Calculated properties

Calculations on BaCoS2O8 (C2/m, no. 12) with HISS yield a highest spin moment of any atom of 2.739 Bohr magnetons.
With mBJ, we obtain for MnGa2S3O (P1, no. 1) a highest spin moment of any atom of 4.366 Bohr magnetons.